Calculated properties

transition state for the gas-phase protolysis reaction SiHCl3 + HN(CH3)2 → SiHCl2N(CH3)2 + HCl, reaction path with 2S+1 = 1 by ωB97X-D3(BJ) => bond-forming H···Cl distance 1.71 Å, H–Cl Mayer bond order (forming bond) 0.47
gaseous SiHF2Cl, name: chlorodifluorosilane by binary-encounter-Bethe (BEB) theory on Hartree-Fock orbitals with an ωB97M-V threshold (remark: not checked against measurements) => total ionisation cross section σ_ion for 15 eV electrons 0.303 Å², total ionisation cross section σ_ion for 20 eV electrons 1.47 Å², total ionisation cross section σ_ion for 30 eV electrons 3.88 Å², total ionisation cross section σ_ion for 50 eV electrons 6.21 Å², total ionisation cross section σ_ion for 70 eV electrons 6.98 Å², total ionisation cross section σ_ion for 100 eV electrons 7.13 Å²
transition state of the gas-phase reaction RuCp2 + SiH(OSiH3)3 → RuHCp + Si(OSiH3)3(cyclo[CHCHCHCHCH]), singlet path, step 1 of 2; second reactant: a molecular model of a hydride; surface modeled: silica by ωB97X-D3(BJ) => Ru–C separation for the bond that undergoes scission in the reaction 2.15 Å, Ru–C Mayer BO (bond cleaved in the reaction) 1.65, Si–H separation for the bond that undergoes scission in the reaction 1.50 Å, Si–H Mayer BO (bond cleaved in the reaction) 0.75, Ru–H distance (bond formed in the reaction) 1.91 Å, ruthenium-hydrogen bond order from Mayer analysis for the bond that the reaction forms 0.21
the reaction RuCl2(CO)2* → RuCl2(CO)* + CO* on Ru(0001) precovered with 4.9 I per nm², 1.02 nm² cell by r2SCAN+rVV10//rev-vdW-DF2 (remark: the same calculation in rev-vdW-DF2 missed its lab check on clean surfaces' barriers; the barrier may be too low, as DFT didn't follow the whole path) => E_a from the adsorbed reactant 0.75 eV, E_a,rev (from separately adsorbed products) 2.02 eV
HF* + * → F* + H* on Al/Ir-terminated IrAl(110), with * a surface site by rev-vdW-DF2 (remark: not checked against measurements) => Δ_rE for separately adsorbed species -0.98 eV
RuAl(110) (clean surface), Ta atom (in Cl4Ta; bonded to 4 Cl, and to 2 Ru and 2 Al of the surface) of reacted TaCl5 (split into Cl4Ta (on Al and Ru) and Cl (on Al and Ru)), coverage 1.00 × 10¹⁴ cm⁻² by r2SCAN+rVV10 (remark: other products may be lower) => minimum Ta–Cl bond length 2.31 Å, maximum Ta–Cl bond length 2.65 Å, minimum Ta–Ru bond distance to the substrate 2.49 Å, longest adsorbate–surface Ta–Ru bond 2.62 Å, minimum Ta–Al bond distance to the substrate 3.09 Å, longest adsorbate–surface Ta–Al bond 3.11 Å
amorphous oxide of Ga and Zn in the atomic ratio 5:1, O atom (bonded to 2 Ga and 1 Zn; 2.06 Å from the defect) at an O vacancy holding two H (charge +2; as one H on metal and a hydroxyl; the missing O was bonded to 3 Ga; nearest metals Ga at 1.8 Å, Ga at 1.9 Å, Ga at 2.2 Å, Ga at 3.4 Å and Ga at 3.7 Å) by LAK on r2SCAN geometries (remark: such values missed their lab check; a learned potential made the glass) => C_Q(¹⁷O) -3.49 MHz
clean (100)-oriented TiN surface, RuO4 adsorbed on a full inhibitor layer of pyridine (bound by pyridine → C5H4N* + ½ H2; 4.5 per nm²), less one molecule per cell,, in-plane cell area 1.78 nm² by transition-state theory on optB88-vdW//r2SCAN+rVV10 (remark: not checked against measurements; its electronic state is in doubt; with estimated vibrations) => Arrhenius activation energy for molecular desorption (250 °C) 5.00 eV, log10 of the rate coefficient for molecular desorption in s⁻¹ at 150 °C -41.8, log10 of the rate coefficient for molecular desorption in s⁻¹ at 250 °C -30.4, log10 of the rate coefficient for molecular desorption in s⁻¹ at 350 °C -22.7
a-InGaZnO4, H atom (neighbours Zn at 1.71 Å (which has 3 O), In at 1.89 Å (4 O); nearest O at 2.59 and 2.71 Å) at interstitial H (charge -1; as H on metal; nearest metals Zn at 1.7 Å, In at 1.9 Å, Zn at 2.7 Å, In at 2.9 Å and Ga at 3.3 Å) by HSE06 on r2SCAN geometries (remark: such values missed their lab check, which had only other elements; a learned potential made the glass; usually not the lowest form at this charge; includes a lasting rearrangement of the glass) => C_Q(²H) 0.072 MHz, η (EFG) 0.09
amorphous oxide of In and Ga in the atomic ratio 3:1, In atom (bonded to 6 O; 3.73 Å from the defect) at an O vacancy (charge 0; the missing O was bonded to 3 In; nearest metals In at 1.7 Å, In at 2.0 Å, In at 2.1 Å, In at 3.7 Å and In at 3.7 Å) by HSE06 on r2SCAN geometries (remark: such values missed their lab check, which had only other elements; a learned potential made the glass; the structure isn't a minimum in HSE06; it may ionize in a larger cell) => nuclear quadrupole interaction constant C_Q(¹¹⁵In) -249 MHz
oxygen vacancy near the a-Al2O3/β-Ga2O3(-201) interface, 1.1 Å into the β-Ga2O3 from interface 1 by HISS (remark: one site in one model; a metastable level in HSE06; the same calculation in HSE06 missed its lab check) => ε(+2/+1) − E_VBM(β-Ga2O3) 3.54 eV, ε(+1/0) − E_VBM(β-Ga2O3) 2.71 eV
a Si vacancy near the interface of pseudomorphic Si0.75Ge0.25 on Si(001), 3.4 Å into the Si from interface 1, at a site bonded to 4 Si by HISS (remark: one site in one model; a nearby site is lower; a lower state of another sort isn't counted; the same calculation in HSE06 missed its lab check) => +1/0 CTL relative to the Si0.75Ge0.25 VBM 0.20 eV, 0/-1 CTL relative to the Si0.75Ge0.25 VBM 0.61 eV
gaseous SnH3(NH2) by PBE0-D3(BJ) => electric dipole moment 1.04 D, highest occupied molecular orbital (HOMO) energy -7.26 eV, computed HOMO–LUMO gap 6.73 eV, ZPE 118.6 kJ mol⁻¹, standard-state entropy at 298 K 290 J/(mol K), harmonic IR peak position of the most intense band 1955 cm⁻¹
interstitial H in amorphous Ga2O3, charge -1, with H bonded to Ga at 1.58 Å, and 2.46 Å from the nearest O by DFT-r2SCAN (remark: a learned potential made the glass; this method's wavenumbers just missed their lab check) => frequency of the highest harmonic H mode 1853 cm⁻¹, net Bader charge of H -0.42 e
substrate-free 1L 2H-MoSe2 with one Pt adatom by DFT-HSE06 (remark: such sites, shapes and spins missed their lab check) => total magnetic moment (spin only) in charge state +1 1 μ_B, shortest Pt–Se bond length, charge state +1 2.40 Å, vertical height of Pt above the outermost atomic layer of the monolayer, charge state +1 1.26 Å, Bader charge on Pt (q = +1) -0.02 e, total magnetic moment (spin only) in charge state 0 0.0 μ_B, shortest Pt–Se bond length, charge state 0 2.40 Å
adsorbed Ni cluster of size n = 5 on Al(111) by r2SCAN+rVV10 (remark: this method missed its lab check; reactions weren't searched for, so a lower one may exist) => energy of the surface-bond-breaking configuration relative to the lowest-energy intact configuration -3.54 eV
reaction ZnClBr(g) → ZnBr(g) + Cl(g) by PBE0-D3(BJ)//ωB97X-D3(BJ) (remark: not checked against measurements) => bond dissociation energy (BDE) at 0 K 4.28 eV
the aqueous cleavage of the Ti-N bond of Ti(OH)3-NHTi(OH)3 (a cluster model of the oxidised surface of a nitride of Ti) by NH2OH (by its O), 3 further explicit waters, etchant at 1 mol/L, a path on which the metal first binds the new group by ωB97M-V/C-PCM//B3LYP-D4 (remark: this method missed its lab check; the change with temperature is unreliable; rough, as its top isn't a saddle; the metal has fewer neighbors than in many solids, so may react far more easily than its film; the metal may hold too few waters; ωB97M-V's barriers on metals are below measured ones; forms with a further bridge, which can be much lower, were left out) => base-10 logarithm of the per-bond Eyring rate in s⁻¹ at 80 °C and an etchant concentration of 1 mol L⁻¹ 7.9
GaSb in F-43m, Ca on Ga's site at the coherent twin boundary on (111), a rotation twin, charge -1 by HSE06 on r2SCAN geometries (remark: not checked against measurements) => dopant segregation energy at the site closest to the fault plane, taken from the side of the polar fault with the lower dopant energy, negative values meaning segregation is favored -0.057 eV, dopant segregation energy at the most favorable site near the fault, taken from the side of the polar fault with the lower dopant energy, negative values meaning segregation is favored -0.075 eV
α-cristobalite SiO2(101) slab with single (Q3) silanols at a coverage of 4.9 nm⁻², O atom (in C3H10HfNO2; bonded to H and Hf; accepting an H bond from O; one of 2 alike) of the adsorbed product of the step O-Hf(NEtMe)2(OH)* + H2O → O-Hf(NEtMe)(OH)2* + HNEtMe (earlier: Hf(NEtMe)4 binds at O-H and loses NEtMe as HNEtMe, then H2O replaces the grafted group's NEtMe with OH, releasing HNEtMe), coverage 0.61 × 10¹⁴ cm⁻² by HSE06 ΔSCF on r2SCAN+rVV10 geometries (remark: not checked against measurements; the product may have lower forms) => O 1s XPS peak shift in binding energy, referenced to O with 2 bonded H neighbours in H2O vapour -2.27 eV
gas-phase electron-impact dissociative ionization e + SbO(OH) → Sb(OH)⁺ + O + 2e by ωB97M-V//ωB97X-D3(BJ) (remark: not checked against measurements) => thermodynamic energy threshold E_thr at 0 K 12.64 eV
amorphous oxide of In and Zn in the atomic ratio 1:3, Zn atom (neighbours O at 1.95, 1.98 and 2.04 Å; nearest metal Zn at 2.81 Å; 1.84 Å from the defect) with the most spin in its sphere at an O vacancy (charge +1; the missing O was bonded to 2 In and 2 Zn; nearest metals Zn at 1.8 Å, In at 2.1 Å, Zn at 2.2 Å, In at 2.9 Å and Zn at 3.0 Å) by LAK on r2SCAN geometries (remark: not checked against measurements; a learned potential made the glass; it may ionize in a larger cell; the isotropic part lacks core polarization; this form is never the stable one in HSE06) => zinc-67 isotropic hyperfine constant 307 MHz, ⁶⁷Zn hyperfine tensor eigenvalue closest to zero 297 MHz, ⁶⁷Zn hyperfine principal value (intermediate in magnitude) 298 MHz, principal ⁶⁷Zn hyperfine coupling constant of largest magnitude 325 MHz
pseudomorphic Os on Ru(0001) by rev-vdW-DF2 (remark: the same calculation in r2SCAN+rVV10 missed its lab check on wetting) => film growth energy per atom for ML 1 with unstrained bulk metal as the reference (negative sign = wetting) 0.11 eV, energy change per atom on transferring metal from its unstrained bulk to monolayer 2 0.00 eV, energy change per atom on transferring metal from its unstrained bulk to monolayer 3 0.02 eV, Δγ = (E_ML/sub − E_sub − N E_bulk)/A 0.28 J/m2, E_b(1 ML) = (E_slab + N E_atom − E_ML/slab)/N 8.60 eV, subsurface burial energy of the first monolayer, per atom (negative if burial is favored) -0.13 eV
one Al atom on free-standing monolayer 1H-MoS2 with one S vacancy in the upper face by rev-vdW-DF2 on r2SCAN+rVV10 geometries (remark: the same calculation in r2SCAN+rVV10 missed its lab check) => depth of the deepest binding site below the free-atom energy (positive if bound) 2.57 eV, E_TS (through-sheet penetration, free atom = 0) 1.60 eV, relative energy of the deepest site (zero: adatom on pristine sheet) -1.07 eV, energy of the penetration transition state referenced to the adatom on the pristine sheet 3.10 eV
zinc-blende GaP in F-43m, P on Ga's site, charge +2 by DFT-r2SCAN (remark: such values missed their lab check, which had only other elements) => initial-state P 2p core-level binding energy shift relative to the pristine crystal for an atom 0.0 Å from the defect center 3.63 eV, initial-state P 2p core-level binding-energy shift relative to the perfect crystal, averaged over 4 atoms 2.2 Å from the defect center 1.51 eV, initial-state Ga 2p core-level binding-energy shift relative to the perfect crystal, averaged over 11 atoms 3.9 Å from the defect center 0.71 eV
SiHF2(ads) → SiF2(ads) + H(ads) on Ni-terminated δ-Ni2Si(100) (axes b < a < c) by r2SCAN+rVV10//rev-vdW-DF2 (remark: not checked against measurements) => Δ_rE for separately adsorbed species 0.37 eV
beta-Si3N4 in P63/m, vacancy of N next to interstitial H, charge +1, spin 1/2, on the N site with 3 Si at a mean 1.73 Å, about Cs symmetry, nucleus: N with 3 Si at 1.70 to 1.73 Å, 4.67 Å from the atom with the most spin by r2SCAN on HSE06 geometries (remark: this charge is never the stable one; in a test radical the isotropic part was over 25% off the all-electron value) => ¹⁴N isotropic hyperfine coupling constant 12.4 MHz, axial part b of the ¹⁴N hyperfine interaction (A∥ = a_iso + 2b) 1.92 MHz
a-Al2O3 with a surface OH coverage of 7.2 per nm², reaction [C5H7O2]* + Mo(NtBu)2(NMe2)2 → NMe2* + [C5H7O2]Mo(NtBu)2(NMe2)* (Mo(NtBu)2(NMe2)2 = bis(tert-butylimido)bis(dimethylamido)molybdenum) at a full inhibitor layer of acetylacetone (enol) (bound by Hacac + OH* → C5H7O2* + H2O; 3.6 per nm²), less one molecule per cell,, 10 Pa gas pressure, 1.11 nm² cell by transition-state theory on HSE06-D3(BJ)//r2SCAN+rVV10 (remark: not checked against measurements; a lower path may exist; crowded by its periodic images; one patch of a glass that a learned potential made; the product can fall back, so it assumes a further step that takes 1 s; the slab has a lower form; with estimated vibrations) => log10 of the site-normalized net reaction rate in s⁻¹ at 150 °C, with competing channels neglected -31.1, log10 of the site-normalized net reaction rate in s⁻¹ at 250 °C, with competing channels neglected -28.2, log10 of the site-normalized net reaction rate in s⁻¹ at 350 °C, with competing channels neglected -27.0
P adatom on Co(0001) by RPBE//rev-vdW-DF2 (remark: the same calculation in rev-vdW-DF2 missed its lab check) => energy of formation from PH3(g) and H2(g) -0.98 eV
gas-phase reaction AlH2(CH2CHCH2) → AlH + CH3CHCH2 by CCSD(T)//PBE0-D3(BJ) (remark: the same calculation in ωB97M-V missed its lab check on main-group barriers) => ΔH‡_298 (single step) 123.1 kJ mol⁻¹
interstitial O in non-crystalline In-Ga oxide of metal ratio In:Ga = 1:2, site relaxing to a peroxide at q = 0, d(O–Ga) = 1.91, 1.94 Å on the first O and 1.99, 2.03 Å on the second, E_F = E_CBM, μ_O = ½E(O2) by DD-PBE0 (remark: a learned potential made the glass; not checked against measurements, and a related check on crystals missed; one site in one model) => formation energy in charge state 0 1.05 eV, formation energy in charge state -2 -1.82 eV
adlayer of SiF on Si-terminated PtSi(011) (axes b < a < c), slab cell with a surface area of 1.58 nm² by r2SCAN+rVV10//rev-vdW-DF2 (remark: not checked against measurements; lies above a mixture of thinner and denser layers in rev-vdW-DF2) => integral formation energy per adsorbate at 5.1 nm⁻² coverage, vs. HF(g), SiH4(g) and H2(g) -1.59 eV